Within DFT (r2SCAN), the Mössbauer hyperfine parameters of 193Ir in IrNiFeTa [Pmmm, no. 47] is found to have an Ir isomer shift relative to Ir metal of 1.24 mm/s. The Mössbauer hyperfine parameters of 193Ir in IrFeV6 [Amm2, no. 38] was studied in DFT (r2SCAN), where its Ir isomer shift relative to Ir metal equals 2.34 mm/s. The Mössbauer hyperfine parameters of 193Ir in Ir3ZrY2 [P63/mmc, no. 194] was studied in DFT (r2SCAN), where its Ir isomer shift relative to Ir metal equals 1.16 mm/s. Within DFT (r2SCAN), the Mössbauer hyperfine parameters of 193Ir in AuIr2Y5 [I4/mcm, no. 140] is found to have an Ir isomer shift relative to Ir metal of 2.55 mm/s. Within DFT (r2SCAN), the Mössbauer hyperfine parameters of 193Ir in IrMg6 [Cmcm, no. 63] is found to have an Ir isomer shift relative to Ir metal of 0.55 mm/s. The Mössbauer hyperfine parameters of 193Ir in Al3Ir4Sc [P4/mmm, no. 123] was studied in DFT (r2SCAN), where its Ir isomer shift relative to Ir metal equals -0.28 mm/s. Within DFT (r2SCAN), the 193Ir Mössbauer spectrum of MgIrPdAl [F-43m] is found to have an Ir isomer shift relative to Ir metal of -0.12 mm/s and a quadrupole splitting (QS) at the Ir site of 0.00 mm/s. Within DFT (r2SCAN), the Mössbauer hyperfine parameters of 193Ir in Ga2PdIrSr [I-4m2, no. 119] is found to have an Ir isomer shift relative to Ir metal of -0.29 mm/s. Within DFT (r2SCAN), the Mössbauer hyperfine parameters of 193Ir in ZnIr2RuMg2Y3 [Amm2, no. 38] is found to have an Ir isomer shift relative to Ir metal of 2.21 mm/s. The Mössbauer hyperfine parameters of 193Ir in Al6IrCa [P4/mmm, no. 123] was studied in DFT (r2SCAN), where its Ir isomer shift relative to Ir metal equals 1.17 mm/s. Within DFT (r2SCAN), the 193Ir Mössbauer spectrum of RhIrCuGa [F-43m] is found to have an Ir isomer shift relative to Ir metal of -0.95 mm/s and a quadrupole splitting (QS) at the Ir site of 0.00 mm/s. The 193Ir Mössbauer spectrum of Ca2IrPtAl4 [Amm2] was studied in DFT (r2SCAN), where its Ir isomer shift relative to Ir metal equals 1.22 mm/s. The Mössbauer hyperfine parameters of 193Ir in IrLa [Pnma, no. 62] was studied in DFT (r2SCAN), where its Ir isomer shift relative to Ir metal equals 2.17 mm/s. The Mössbauer hyperfine parameters of 193Ir in IrRhMnO6 [P-31c, no. 163] was studied in DFT (r2SCAN), where its Ir isomer shift relative to Ir metal equals -0.03 mm/s. Within DFT (r2SCAN), the Mössbauer hyperfine parameters of 193Ir in IrNiYGe2 [P4/nmm, no. 129] is found to have an Ir isomer shift relative to Ir metal of -0.52 mm/s. Within DFT (r2SCAN), the Mössbauer hyperfine parameters of 193Ir in Ir3HfB4 [P63/m, no. 176] is found to have an Ir isomer shift relative to Ir metal of 0.13 mm/s. The Mössbauer hyperfine parameters of 193Ir in PdIrSi2 [Pmc21, no. 26] was studied in DFT (r2SCAN), where its Ir isomer shift relative to Ir metal equals -0.16 mm/s. The Mössbauer hyperfine parameters of 193Ir in Ir2RhCa2 [Immm, no. 71] was studied in DFT (r2SCAN), where its Ir isomer shift relative to Ir metal equals 2.37 mm/s. The 193Ir Mössbauer spectrum of La4RhIrSe2 [P2/m] was studied in r2SCAN+rVV10, where its Ir isomer shift relative to Ir metal equals 3.82 mm/s. The Mössbauer hyperfine parameters of 193Ir in IrCoMnNb [Pmmm, no. 47] was studied in DFT (r2SCAN), where its Ir isomer shift relative to Ir metal equals 1.46 mm/s. Within DFT (r2SCAN), the Mössbauer hyperfine parameters of 193Ir in IrFrO3 [P63/mmc, no. 194] is found to have an Ir isomer shift relative to Ir metal of 0.06 mm/s. Within DFT (r2SCAN), the Mössbauer hyperfine parameters of 193Ir in InIrMg [Pmmm, no. 47] is found to have an Ir isomer shift relative to Ir metal of -0.46 mm/s. The 193Ir Mössbauer spectrum of Ni2IrSe4 [Imma] was studied in DFT (r2SCAN), where its Ir isomer shift relative to Ir metal equals -0.56 mm/s. Within DFT (r2SCAN), the Mössbauer hyperfine parameters of 193Ir in IrPd2Te4 [C2/m, no. 12] is found to have an Ir isomer shift relative to Ir metal of -1.15 mm/s.